Simulation summary

dissociation step Al(CH3CH(CH2)CH3)F_ads → Al(CH3CH(CH2)CH3)_ads + F_ads at the Al/Ir-terminated (110) face of IrAl; r2SCAN+rVV10//rev-vdW-DF2 (remark: the same calculation in rev-vdW-DF2 missed its lab check); activation barrier from the adsorbed reactant 1.01 eV
3C-GaP, Cl_i, in the lowest form on its migration path; PBEsol (remark: a rival form or path lies close; not checked against measurements); relaxation volume (charge +1, Fermi level at the valence band top) 23.3 Å³; relaxation volume (charge +1, Fermi level at the conduction band bottom) 19.9 Å³
the reaction Al(CH3)3Cl* + TiCl3* → Al(CH3)2Cl* + Ti(CH3)Cl3* on Al-terminated γ-TiAl(110); rev-vdW-DF2 (remark: this method missed its lab check; the saddle is only one stage's, and another may be higher; DFT didn't follow the whole path); activation barrier from the separately adsorbed reactants 0.03 eV
hexagonal Si3N4 (P63/m), β-Si3N4-type structure, in tension along [0001], other stresses relaxed; r2SCAN; stiffness of the softest long-wavelength acoustic wave (at 20% tensile strain) 38.4 GPa
non-crystalline In–Ga–Zn oxide with [In]:[Ga]:[Zn] = 4:1:1, In atom (bonded to 6 O; to 5 O without the defect; 2.70 Å from the defect) at interstitial H (charge +1; as a hydroxyl; nearest metals In at 2.7 Å, In at 2.8 Å, In at 2.9 Å, In at 3.0 Å and In at 3.1 Å); LAK on r2SCAN geometries (remark: such values missed their lab check, which had only other elements; a learned potential made the glass; includes a lasting rearrangement of the glass); quadrupole coupling C_Q of ¹¹⁵In -268 MHz
CHCHC(CC)CHCHCC* on Ru(0001); rev-vdW-DF2; shortest bond from adsorbate C to surface Ru 2.01 Å; longest C-C bond length within the adsorbate 1.48 Å
H/Si(110) surface, H-covered everywhere but the reaction site, reaction SiHCl3(g) → SiCl3* + H* (dissociative adsorption) at two top atoms that surface each other across a trough (bare Si and bare Si), 1.25 nm² cell; transition-state theory on rev-vdW-DF2//r2SCAN+rVV10 (remark: r2SCAN+rVV10 missed its lab check on barriers); log10 of the rate of crossing the barrier in s⁻¹ (from the gas at 1 Torr, per free site, 400 °C) 3.3; log10 of the rate of crossing the barrier in s⁻¹ (from the gas at 1 Torr, per free site, 600 °C) 3.1; log10 of the rate of crossing the barrier in s⁻¹ (from the gas at 1 Torr, per free site, 800 °C) 3.0; log10 of the rate of crossing the barrier in s⁻¹ (from the gas at 1 Torr, per free site, 1000 °C) 3.0; log10 of the rate constant of crossing the barrier in s⁻¹ (from the adsorbed state, 400 °C) 12.2; log10 of the rate constant of crossing the barrier in s⁻¹ (from the adsorbed state, 600 °C) 12.3
wurtzite AlN (P63mc), Tc_Al, in its lowest form at each charge; r2SCAN (remark: not checked against measurements); lowest principal value of the elastic dipole (positive if it expands the crystal) (charge +2, Fermi level at the valence band top) 1.4 eV; middle principal value of the elastic dipole (positive if it expands the crystal) (charge +2, Fermi level at the valence band top) 1.4 eV; highest principal value of the elastic dipole (positive if it expands the crystal) (charge +2, Fermi level at the valence band top) 15.1 eV
Si-O bond-breaking step for hydrogen silsesquioxane (cluster model SiH2(OSiH3)-OSiH3) reacting with H3PO4 in water, 3 further explicit waters, etchant at 1 mol/L, associative path; PBE0-D3(BJ)/SMD//B3LYP-D4 (remark: this method missed its lab check; in ωB97M-V/SMD it lies below a neighboring minimum, so is no barrier from that side); Gibbs energy of the third transition state relative to the separated reactants (Si-O breaks, 25 °C) 54.5 kJ/mol
free-standing (110) slab of tetragonal (P42/nmc) Hf0.5Zr0.5O2 with 6 cation layers, indexed on a 3.6 × 3.6 × 5.2 Å cell, Hf and Zr in alternate planes, at -3% biaxial strain, bare; r2SCAN+rVV10 (remark: not checked against measurements; it may have no barrier to the lower form; only metastable); mean bond length of O bound to 2 cations (at the surface) 2.01 Å; mean Bader charge of O bound to 2 cations (at the surface) -1.26 e; mean bond length of O bound to 4 cations (at the surface) 2.21 Å; mean Bader charge of O bound to 4 cations (at the surface) -1.33 e
CuAu-I ordered InGaAs2 (P-4m2), O migration by the interstitial mechanism, an ordered alloy, path: the lowest for long-range travel within one plane, charge 0; r2SCAN (remark: a rival form or path lies close; not checked against measurements); migration barrier at a hydrostatic volume change of -1.5% 1.502 eV; migration barrier at a hydrostatic volume change of +1.5% 1.489 eV; migration barrier at -2% biaxial strain in the (001) plane 1.568 eV; migration barrier at -1% strain under uniaxial stress along [100] of the tetragonal cell in the most favourable orientation 1.543 eV; migration barrier at +1% strain under uniaxial stress along [100] of the tetragonal cell in the most favourable orientation 1.503 eV
non-crystalline In–Ga–Zn oxide with [In]:[Ga]:[Zn] = 2:1:1, O atom (neighbours Ga at 1.80 Å (which has 4 O), In at 2.05 Å (6 O), In at 2.16 Å (6 O); 2.2 Å from the defect) at an O vacancy (charge +2; the missing O was bonded to 1 In and 2 Ga; nearest metals Ga at 2.3 Å, In at 2.5 Å, Ga at 2.6 Å, In at 3.1 Å and In at 3.6 Å); r2SCAN (remark: not checked against measurements; a learned potential made the glass; without the cell's charged background, about 0.2 eV higher per unit of positive charge; with the core hole its sign may differ); initial-state O 1s binding-energy shift (relative to its element's mean in the defect-free film) -0.30 eV; initial-state O 1s binding-energy shift (relative to the same atom without the defect) -0.73 eV